1. BaLa2ZnS5 (I4/mcm), Y substituting for La, 1 in 8: PBEsol ΔE$_{sub}$ 0.42 eV
2. Cu3N (Pm-3m), Mg substituting for Cu, 1 in 24: BEEF-vdW (remark: doubtful: it includes the strain energy of another functional's geometry) ΔE$_{sub}$ -0.44 eV
3. KCu4S3 (P4/mmm), Ba substituting for K, 1 in 4: HSE06 (remark: doubtful: it includes the strain energy of another functional's geometry) ΔE$_{sub}$ -2.58 eV
4. AuI (gold monoiodide) (Cmcm), S replacing I, 1 out of 16: HSE06+D3(BJ) ΔE$_{sub}$ 1.60 eV
5. Ba$_2$Au$_6$ZnGa (R-3m), Cd replacing Ga, 1 out of 4: HSE06 (remark: doubtful: it includes the strain energy of another functional's geometry) ΔE$_{sub}$ 0.92 eV
6. chalcostibite copper antimony disulfide (Pnma), Pd replacing Cu, 1 out of 8: r2SCAN+D3(BJ) ΔE$_{sub}$ 0.96 eV
7. HgAt$_2$ (P4$_2$/nmc), In replacing Hg, 1 out of 8: optB88-vdW (remark: doubtful: it includes the strain energy of another functional's geometry) ΔE$_{sub}$ -0.29 eV
8. Ga$_4$BAs$_5$ (I-4), Bi replacing As (next to 4 Ga), 1 out of 15: TM (remark: doubtful: it includes the strain energy of another functional's geometry) ΔE$_{sub}$ 1.48 eV
9. Pd$_5$AuAs (P4/mmm), In replacing Pd (11-fold site), 1 out of 20: PBEsol ΔE$_{sub}$ -0.10 eV
10. Sr2AlBiO6 (P21/c), Ge substituting for Al, 1 in 4: PBEsol ΔE$_{sub}$ 2.98 eV
11. WAl12 (Im-3), Ti substituting for W, 1 in 4: optB88-vdW (remark: doubtful: it includes the strain energy of another functional's geometry) ΔE$_{sub}$ 0.22 eV
12. Ca$_3$Sb$_2$S$_4$Te$_2$ (R-3m), P replacing S (next to 3 Ca and 3 Sb), 1 out of 16: r2SCAN+D4 ΔE$_{sub}$ 2.13 eV